Calculated properties

## Ti<sub>60</sub>C<sub>15</sub>N<sub>25</sub> (amorphous), melt-and-quench method
r²SCAN on PBEsol geometries results
remark: some light atoms bonded to each other; not fully relaxed; a learned potential made the glass
density of states at the Fermi level: 0.53 states/(eV atom)

## aminated (001)-oriented monoclinic HfO<sub>2</sub> with surface densities of 3.8 nm⁻² for bridging NH<sub>2</sub> and 3.8 nm⁻² for bridging OH, Hf atom (bonded to 4 Cl, and to O and N of the surface) of intact adsorbed HfCl4, adsorption density 0.95 nm⁻²
PBEsol ΔSCF on r²SCAN+rVV10 geometries results
remark: not checked against measurements; the surface is metastable, as it has a lower form; less sure for a transition metal in a compound
core-level Hf 4f7/2 binding-energy shift (relative to Hf bonded to 4 Cl in gaseous HfCl4): -2.71 eV

## Si(111)–OH at 100% coverage of the Si atop sites, band of the Si-O stretch of OH bonded to Si (mixed with the bend of OH bonded to Si; motion of the slab's own bonds; 5 modes per cell) at the reacting site after the step O-H* + HfCl4 → O-HfCl3* + HCl, in-plane cell area of 1.2 nm²
rev-vdW-DF2 results
remark: an idealized termination; the product may have lower forms
mean length of the stretching bonds: 1.675 Å

## gas-phase ligand exchange Sb(N(CH3)2)3 + AlCl3 → Sb(N(CH3)2)2Cl + Al(N(CH3)2)Cl2
r²SCAN-D4//ωB97X-D3(BJ) results
remark: not checked against measurements
reaction enthalpy at 298 K: -33.7 kJ/mol

## indium zinc oxide (amorphous, 1 In per 2 Zn), O atom (bonded to 2 In and 2 Zn; 2.79 Å from the defect) at an O vacancy with two H 4.3 Å away (charge 0; as two H on metals; the missing O was bonded to 4 In; the metals nearest to the vacant site are In at 2.2 Å, In at 2.7 Å, In at 2.7 Å, In at 2.9 Å and Zn at 3.0 Å)
r2SCAN results
remark: such values missed their lab check; a learned potential made the glass; includes a lasting rearrangement of the glass
quadrupole coupling C_Q of ¹⁷O: -1.68 MHz
field-gradient asymmetry η: 0.45

## hydroxylated bixbyite In2O3(111), with 3.4 bridging OH per nm², F atom (bonded to In of the surface; accepting 2 H bonds from O) of reacted HF (split into F (on In) and H (on O)), coverage 0.56 per nm²
PBEsol ΔSCF on r²SCAN+rVV10 geometries results
remark: not checked against measurements; other products may be lower
core-level F 1s binding-energy shift (relative to F bonded to H in gaseous HF): -6.45 eV

## product-complex minimum on the gas-phase potential energy surface for the protolysis Mo(OH)F<sub>5</sub> + H<sub>2</sub>O → Mo(OH)<sub>2</sub>F<sub>4</sub> + HF, 2S+1 = 1
ωB97X-D3(BJ) results
H-F distance (bond that the reaction forms): 0.97 Å
H-F Mayer bond order (bond that the reaction forms): 0.84

## α-Al2O3 in R-3c, Zr on Al's site next to Zr on Al's site, charge 0
r2SCAN results
remark: such values missed their lab check, which had only other elements; the ground state's spin is unsure
initial-state Al 2p binding-energy shift from the perfect crystal (mean over 5 atoms 3.0 Å from the defect's centre): -0.01 eV

## ordered Hf<sub>0.5</sub>Zr<sub>0.5</sub>O<sub>2</sub> in Pc, substitutional Sb impurity at the Hf site (SbHf), net magnetization 1 μB (q = 0), 0 μB (q = -1)
HISS results
remark: one charge is never the lowest (negative U); such barriers missed their lab check, and real ones can be far lower
classical capture barrier from the configuration-coordinate curves (electron capture at charge 0): 0.57 eV
Marcus capture barrier (electron capture at charge 0): 0.53 eV

## cubic Y<sub>2</sub>O<sub>3</sub> in Ia-3, vacancy on the Y sublattice complexed with a substitutional N impurity at the O site (VY–NO), charge -3, spin 1/2, on the Y site with 6 O at a mean 2.28 Å, about C1 symmetry, nucleus: Y with 5 O at 2.12 to 2.40 Å and 1 N at 2.31 Å, 2.31 Å from the atom with the most spin
PBEsol on HSE06 geometries results
remark: the isotropic part lacks core polarization
isotropic ⁸⁹Y hyperfine coupling a: -0.44 MHz
axial ⁸⁹Y hyperfine coupling b (A∥ = a + 2b): -1.89 MHz

## HfO<sub>2</sub>/SiO<sub>2</sub> bilayer on (001)-oriented Si<sub>0.75</sub>Ge<sub>0.25</sub> epitaxially strained to the Si lattice, O atom (bonded to 2 Si at 1.64 to 1.65 Å with an angle of 137°; 2.6 Å from the defect's centre; 0.2 Å into the Si0.75Ge0.25 from the Si0.75Ge0.25/SiO2 interface at the channel's lower face) at interstitial H (charge +1; 1.4 Å into the amorphous SiO2 from the Si0.75Ge0.25/SiO2 interface at the channel's lower face) in a stack
r²SCAN ΔSCF on HSE06 geometries results
remark: atoms' shifts narrowly missed their lab check; one small model of the interface; the alloy is an ordered stand-in; not converged with the cell's size
core-level O 1s binding-energy shift (relative to the same atom without the defect): 0.11 eV

## product complex of the gas-phase protolysis Pt(MeCp)(CH3)3 + HBr → Pt(CH3)3Br + MeCpH, singlet; MeCpH: 1-methylcyclopentadiene
PBE0-D3(BJ)//ωB97X-D3(BJ) results
remark: not checked against measurements
enthalpy at 298 K relative to the separated reactants: -51.6 kJ/mol

## gaseous AlH3(CO), name: carbonyltrihydridoaluminium
binary-encounter-Bethe (BEB) theory on Hartree-Fock orbitals with an ωB97M-V threshold results
remark: this method missed its lab check
peak total electron-impact ionization cross section: 7.02 Å²

## zinc-blende GaSb in F-43m, Zn on Ga's site next to interstitial H, in its lowest form at each charge
DD-r²SCAN results
remark: not checked against measurements
lowest principal value of the elastic dipole (positive if it expands the crystal) (charge 0): 3.4 eV
middle principal value of the elastic dipole (positive if it expands the crystal) (charge 0): 3.4 eV
highest principal value of the elastic dipole (positive if it expands the crystal) (charge 0): 4.6 eV

## Ni5Al3 in Cmmm, O at a vacancy of Ni near Ni on Al's site, replacing one 4j Al atom, with the a axis shorter than b
RPBE results
remark: not checked against measurements; probably only metastable against splitting into two defects
formation energy relative to that of off-center O on Al's site, at the 4j Al site: -0.66 eV

## cation-anion co-doped m-ZrO<sub>2</sub> (P21/c), Al on 3.12% of cation sites, Cl on 1.56% of anion sites, zero external stress, random alloy modelled by one Zr<sub>31</sub>AlO<sub>63</sub>Cl SQS
r²SCAN+rVV10 results
effective coordination number of Cl: 2.8
mean bond length of Cl: 2.420 Å

## bilayer of GaSe-type GaInS2 (S-In-Ga-S from the bottom) on ZrS2 in AbC BaaB stacking, bottom-up stacking notation, uppercase anions, strained into a commensurate 1×1 cell
rev-vdW-DF2 results
remark: not checked against measurements
valence band maximum relative to the vacuum above: -6.235 eV
conduction band minimum relative to the vacuum above: -5.123 eV

## Y-doped SrZrO<sub>3</sub> perovskite with 1 Y on Zr sites and 1 interstitial hydrogen per 8 f.u., most favorable arrangement found, P1 symmetry, no external stress
HSE06 on r²SCAN+rVV10 geometries results
remark: not checked against measurements
calculated band gap: 5.19 eV

## bare tungsten (110) substrate, band of the C-O stretch of CO bonded to Mo (the 3rd highest in wavenumber of 3 such; one mode per cell) at the reacting site after the step Mo(CO)6 → Mo(CO)5* + CO*, in-plane cell area of 1.1 nm²
rev-vdW-DF2 results
remark: such values missed their lab check in r2SCAN+rVV10; the product may have lower forms
harmonic wavenumber: 1959 cm-1

## a Ge dangling bond (backed by three Ge) near the interface of HfO2 on Ge(001), 0.7 Å into the Ge from interface 2, the lower (001) face of Ge against HfO2, total charge 0, reaction: Ge• + HF → Ge-F + H
HISS results
remark: one path at one site in one model; the released atom ends up bonded, not free; an end point may not be fully relaxed; not checked against measurements
energy of the initial state relative to the neutral dangling bond alone and HF in the gas: -0.64 eV
energy of the transition state relative to the neutral dangling bond alone and HF in the gas: -0.50 eV

## gallium zinc oxide (amorphous, 1 Ga per 1 Zn), Ga atom (bonded to 4 O; 3.66 Å from the defect) at an O vacancy (charge +2; the missing O was bonded to 2 Ga and 1 Zn; nearest metals Zn at 2.1 Å, Ga at 2.1 Å, Ga at 2.5 Å, Ga at 3.1 Å and Ga at 3.7 Å)
HSE06 on r²SCAN geometries results
remark: such values missed their lab check; a learned potential made the glass; includes a lasting rearrangement of the glass
quadrupole coupling C_Q of ⁷¹Ga: -14.0 MHz

## Si0.5Ge0.5(100), with OH on each dimer's Si and H on its Ge, on alternate sides of the row, surface Ge atom (bonded to O, 2 Si and Ge; 3.0 Å below the adsorbate-free surface's top heavy atom) beside intact adsorbed RuO4, coverage 0.82 per nm²
r²SCAN ΔSCF on r²SCAN+rVV10 geometries results
remark: its lab check passed, but had no case like this; one random arrangement of the alloy; a 3p hole stands in for the 3d one; at best metastable, as a reacted form is lower; a bond of the surface opens
core-level Ge 3d5/2 binding energy (from the vacuum level of the adsorbate-free surface, calibrated to one measured line): 34.27 eV
core-level Ge 3d5/2 binding-energy shift (relative to the substrate's own line): 0.96 eV
initial-state part of the Ge 3d5/2 shift (relative to the substrate's own line): 0.82 eV
final-state (screening) part of the Ge 3d5/2 shift (relative to the substrate's own line): 0.14 eV

## gaseous InH(OtBu), name: (tert-butoxo)hydridoindium
binary-encounter-Bethe (BEB) theory on G0W0 levels//ωB97X-D3(BJ) results
remark: not checked against measurements
electron-impact ionization rate coefficient (Maxwellian electrons, kT = 2 eV): 6.2e-16 m³/s
electron-impact ionization rate coefficient (Maxwellian electrons, kT = 3 eV): 4.3e-15 m³/s
electron-impact ionization rate coefficient (Maxwellian electrons, kT = 5 eV): 2.6e-14 m³/s
electron-impact ionization rate coefficient (Maxwellian electrons, kT = 10 eV): 1.3e-13 m³/s

## Si–O scission (cluster: Si(CH<sub>3</sub>)(OH)<sub>2</sub>-OSi(OH)<sub>3</sub>, model for: low-k OSG, etchant: aq. H<sub>2</sub>F<sub>3</sub>⁻), 3 extra explicit H2O, [etchant] = 1 M, associative pathway
r²SCAN-D4/SMD//B3LYP-D4 results
remark: this method missed its lab check; in ωB97M-V/SMD it lies below a neighboring minimum, so is no barrier from that side
Gibbs energy of the second transition state relative to the separated reactants (H transfer, 25 °C): 31.4 kJ/mol

## 5-coordinated surface site of ScF<sub>3</sub> (100), reaction Sc(en)* + 3 F* → Sc vacancy + ScF3(en)(g) (en = ethylenediamine) at a top Sc atom (originally bonded to 5 F), surface area of 1.62 nm² per cell
rev-vdW-DF2//r²SCAN+rVV10 results
remark: not checked against measurements; includes a rearrangement of the surface; the vacancy's form may be peculiar to r2SCAN+rVV10
desorption energy of the etch product: 5.28 eV

## Re in P6<sub>3</sub>/mmc, Mn on a lattice site (MnRe)
optB86b-vdW on r²SCAN geometries results
remark: not checked against measurements
solution energy (against bulk Mn): 0.31 eV

## gaseous RhCp2, name: bis(cyclopentadienyl)rhodium
G0W0@ωB97X-D3(BJ)//ωB97X-D3(BJ) results
remark: not checked against measurements
binding energy of occupied level 13 (counted from the highest, with levels of like energy grouped): 13.6 eV
binding energy of occupied level 14 (counted from the highest, with levels of like energy grouped): 13.7 eV
binding energy of occupied level 15 (counted from the highest, with levels of like energy grouped): 13.9 eV
binding energy of occupied level 16 (counted from the highest, with levels of like energy grouped): 17.4 eV
binding energy of occupied level 17 (counted from the highest, with levels of like energy grouped): 17.8 eV
binding energy of occupied level 18 (counted from the highest, with levels of like energy grouped): 22.3 eV

## excess boron atom in a-Ti<sub>60</sub>Ni<sub>40</sub>, averaged over structural models, excluding tunneling
r²SCAN + harmonic transition-state theory results
remark: not checked against measurements; a site's energy may be too low, if the glass itself settled; a most stable site has a host atom moved to another place, and a lower one may have been missed; the chain of hops may not join up in DFT; a learned potential made the glass; may be off by several orders of magnitude
log10 of the diffusivity in m²/s (25 °C): -35.9
log10 of the diffusivity in m²/s (100 °C): -30.0
log10 of the diffusivity in m²/s (400 °C): -19.5

## hydroxylated m-ZrO<sub>2</sub>(-111) with 2.3 terminal OH, 2.3 bridging OH and 2.3 H<sub>2</sub>O per nm², reaction O-H* + AlCl3 → O-AlCl2* + HCl (first ligand exchange), in-plane supercell area of 1.33 nm²
r²SCAN+rVV10 results
remark: other bonds change too
H-Cl distance at the transition state (a bond that the reaction forms): 1.48 Å
Al-O distance at the transition state (a bond that the reaction forms): 1.91 Å
O-H distance at the transition state (a bond that the reaction breaks): 1.31 Å
Al-Cl distance at the transition state (a bond that the reaction breaks): 3.41 Å
lower bound on the transition state's imaginary frequency: 249 cm-1

## Ni solute at the hcp Ru (21-31) twin boundary, substitutional at Ru site, 1.07 solute atoms/nm²
r²SCAN + Landauer transport results
remark: this method missed its lab check on pure metals' clean boundaries; may not be converged
specific resistance added to the clean boundary's: 0.021 fΩ m²
specific resistance: 0.789 fΩ m²
mean electron reflection probability: 54.5 %
Landauer conductance per area: 0.6908 ×10¹⁵ S/m²

## amorphous In-Ga-Zn oxide (In:Ga:Zn = 3:2:1), In atom (with a share of the trapped electrons; neighbours O at 2.19, 2.20, 2.25, 2.33 and 2.50 Å; nearest metal In at 2.95 Å; 2.49 Å from the defect) at an O vacancy holding one H (charge -1; as H on metal; the missing O was bonded to 1 In, 1 Ga and 1 Zn; nearest metals In at 1.9 Å, Ga at 2.0 Å, Zn at 2.4 Å, In at 2.5 Å and Ga at 3.0 Å)
HSE06 on r²SCAN geometries results
remark: such values missed their lab check, which had only other elements; a learned potential made the glass; it may ionize in a larger cell; metals trap two of the electrons, and in HSE06 such forms are almost never as stable as charge +1; includes a lasting rearrangement of the glass
quadrupole coupling C_Q of ¹¹⁵In: 175 MHz
field-gradient asymmetry η: 0.73

## the aqueous cleavage of the Ge-Ge bond of GeH-Ge at a corner of a ten-atom cage cut from germanium and capped with H, as on a (111) face (a cluster model of germanium) by OH⁻, 3 further explicit waters, etchant at 1 mol/L, direct path with no adduct
ωB97M-V/SMD//B3LYP-D4 results
remark: this method missed its lab check
electronic energy of the reactant complex relative to the separated reactants: -30.6 kJ/mol
electronic energy of the intermediate relative to the separated reactants (with the bond broken and a new group on the center): 15.9 kJ/mol
electronic energy of the second transition state relative to the separated reactants (H transfer): 72.0 kJ/mol
electronic energy of the product complex relative to the separated reactants: -0.5 kJ/mol